DFT results

Task: estimate the r2SCAN result for NiAs-type LaI.
Answer: crystal density 6.59 g/cm³, signed distance to the hull of all other phases (positive above) -7 meV/atom, cohesive energy (E_coh) 3.85 eV/atom and density of states at the Fermi energy 0.45 per eV per atom

Task: estimate the r2SCAN+rVV10 result for rhombohedral HfBr (space group R-3m).
Answer: crystal density 8.90 g/cm³, signed distance to the hull of all other phases (positive above) -118 meV/atom, cohesive energy (E_coh) 5.19 eV/atom and density of states at the Fermi energy 0.12 per eV per atom